Calculated properties

Within r²SCAN, Ce2AlSi3 [#44] is found to have a ΔHf of -0.7 eV atom⁻¹. Within HSEsol, Ge3Te2S4 [#43] is found to have a ΔHf of -0.2 eV atom⁻¹. Sc3TcC4 [#71] was studied in r²SCAN, where its ΔHf equals -0.6 eV atom⁻¹. Cs2AuSn [#121] (no spin) was studied in r²SCAN, where its ΔHf equals -0.3 eV atom⁻¹. Within PBE, Ca2ZnSb2 [#72] is found to have a ΔHf of -0.8 eV atom⁻¹. Within r2SCAN+U+rVV10, Mn3W2Cl12 [#12] is found to have a ΔHf of -1.3 eV atom⁻¹. barium zincate [#152] was studied in r2SCANh, where its ΔHf equals -2.3 eV atom⁻¹. Within r2SCAN+U, Fe3TiO6 [#1] is found to have a ΔHf of -2.1 eV atom⁻¹. Within r²SCAN, SrLa2BeO5 [#140] is found to have a ΔHf of -3.4 eV atom⁻¹. Within PBE, antimony(III) oxide [#216] is found to have a ΔHf of -0.9 eV atom⁻¹. In experiments on Sb2O3 (phase not stated), the formation enthalpy is -708.8 kJ/mol (298 K). Tl2CuMnCl6 [P4/mnc] was studied in r2SCAN+U, where its ΔHf equals -1.2 eV atom⁻¹. TaSeS [#156] was studied in r2SCAN+rVV10, where its ΔHf equals -1.0 eV atom⁻¹. DyCoB2 [#62] was studied in PBE, where its ΔHf equals -0.5 eV atom⁻¹. Ni3PdZn2B2 [#8] (no spin) was studied in r²SCAN, where its ΔHf equals -0.3 eV atom⁻¹. Within PBE, scheelite rubidium perrhenate is found to have a ΔHf of -1.9 eV atom⁻¹. In the lab, it shows a formation enthalpy of -1102.9 kJ/mol (298 K). Cs2NaInI6 [Fm-3m] was studied in r2SCAN+rVV10, where its ΔHf equals -1.3 eV atom⁻¹. Tl2HgO2 [C2/m] was studied in r2SCAN+rVV10, where its ΔHf equals -0.6 eV atom⁻¹. Within r²SCAN, Mn4Pt9Au3 [#221] is found to have a ΔHf of -0.4 eV atom⁻¹. Ni4Co2U2O11 [#139] was studied in r2SCAN+U, where its ΔHf equals -2.1 eV atom⁻¹. CrPu2VO6 [#14] was studied in PBE+U, where its ΔHf equals -2.9 eV atom⁻¹. Cs3Sb [Pm-3m] was studied in r²SCAN, where its ΔHf equals -0.4 eV atom⁻¹. LaSeS [C2/m] was studied in r²SCAN, where its ΔHf equals -2.1 eV atom⁻¹. ScRhGe [#62] was studied in r²SCAN, where its ΔHf equals -1.0 eV atom⁻¹. Within r²SCAN, Sr2As2O2Se3 [#15] is found to have a ΔHf of -1.6 eV atom⁻¹.